Crystal & Space group & Case & Theory & Remark & Result & measured \\
\hline
Ba3Pt8Tl & R3m & (01-12) surface & GGA-PBEsol & - & surface energy 1.12 J/m2 & - \\
Cu2ZnGeTe2S2 & C2 & neutral S vacancy & r2SCAN+rVV10 & - & change of the net moment by a vacancy 0.00 μB & - \\
monoclinic HfY5N6 & #12 & - & r²SCAN & - & elongation of the equilibrium shape 1; flatness of the equilibrium shape 1; share of the equilibrium shape on its main form of face 67 %; mean surface energy of the equilibrium shape 1.217 J/m²; formation energy of a 5 nm particle -1.822 eV per atom; sphericity of the equilibrium shape 0.81 & - \\
triclinic PbBi16O40S7 & #1 & - & HSE & - & calculated least direct gap 2.88 eV; calculated band gap with spin-orbit coupling 2.62 eV; density 7.41 g/cm³; energy above competing phases 142 meV/atom & - \\
orthorhombic CoFeMn2P2 & #26 & - & r²SCAN & - & bulk modulus 154 GPa & - \\
orthorhombic Tm2BaO4 & #63 & sodium substitutional on barium (NaBa) & the study of a defect in HSE06 (with r2SCAN's lattice and size correction) & 4f levels left out & defect's donor level by HSE06, below the conduction-band bottom 3.47 eV; defect's acceptor level by HSE06, above the valence-band top 0.97 eV; defect's deepest level by HSE06, from the nearer band edge 0.97 eV & - \\
β-MoZnO4 & - & - & r²SCAN & - & formation energy -1.98 eV/atom & MoZnO4 (P-1): formation enthalpy = -1139.7 kJ/mol \\
MnCo3Al2 & P4/mmm & - & r²SCAN & the magnetic order is undecided & largest atomic moment 3.16 μB; magnetisation 0.00 T; size of the spin polarisation at Fermi level 0.00 %; lead of parallel spins over the best other order -4 meV per magnetic atom & - \\
orthorhombic NiMg2La & #63 & (100) slab, no spin & r²SCAN & - & surface energy 0.98 J/m2 & - \\
SrLu2O4 & Pnma & - & r2SCAN+U ΔSCF, scaled to measurement & - & estimated energy of Ce³⁺'s lowest 4f-5d absorption 2.63 eV & - \\
Pt4AuZn & Cmmm & - & r²SCAN & - & density 18.85 g/cm³; energy above competing phases 63 meV/atom; cohesive energy 4.79 eV/atom; states at Fermi level 0.68 per eV per atom & - \\
monoclinic Ba3Si2As4 & #15 & hydrogen interstitial (H_i) & the study of a defect (r2SCAN, against HSE06's band edges) & - & defect's formation energy in mid-gap, under the growth that favours it 1.11 eV & - \\
monoclinic Zr6ON5 & #12 & neutral missing nitrogen atom (VN) & r²SCAN & - & change of the net moment by a vacancy 0.00 μB & - \\
hexagonal Sn3ZnSr2 & #194 & - & r²SCAN & - & shear modulus 28 GPa; Young's modulus 68 GPa & - \\
wurtzite-stannite CdCu2SiSe4 & - & - & r2SCAN+rVV10, quasi-harmonic to first order & - & mean linear thermal expansion at 300 K by r2SCAN 9.1 10⁻⁶/K; mean linear thermal expansion from 300 to 1000 K by r2SCAN 9.7 10⁻⁶/K; mean Grüneisen parameter at 300 K by r2SCAN 1.07; thermal pressure coefficient at 300 K by r2SCAN 1.87 MPa/K & - \\
trigonal Nb6Zr3C8 & #162 & - & r²SCAN & - & net magnetic moment 0.00 μB/atom & - \\
Ag2InTe3 & Cc & (021) surface & r2SCAN+rVV10 & perhaps lowered by a distortion & surface energy 0.38 J/m2 & - \\
trigonal ZrH2P2O6 & #164 & scheme: MBD-FI, parts: layers & HSE06+TS (on r2SCAN+D4's structures) & - & exfoliation energy in HSE06+TS 23.7 meV/Å² & - \\
triclinic NbBi7As8S24 & #1 & - & r2SCAN+rVV10 & - & density 5.09 g/cm³; energy above competing phases 72 meV/atom; cohesive energy 3.38 eV/atom & - \\
monoclinic TaBa2Li3N4 & #15 & - & r2SCANh & - & calculated band gap 3.44 eV & - \\
La2FeC & Immm & - & r²SCAN & - & density 5.54 g/cm³; energy above competing phases 10 meV/atom; cohesive energy 5.19 eV/atom; states at Fermi level 0.55 per eV per atom & - \\
tetragonal GeSiS4 & #82 & boron substitutional on silicon (BSi) & derived from HSE06, and from the study of a defect (r2SCAN, against HSE06's band edges) & - & distance of the dopant's acceptor level from the nearer band edge 1.00 eV & - \\
tetragonal Zn2AgBO4 & #121 & - & r2SCAN+rVV10 & - & formation energy -1.67 eV/atom & - \\
tetragonal Zr8Mg & #139 & - & r²SCAN & - & calculated band gap 0.00 eV & - \\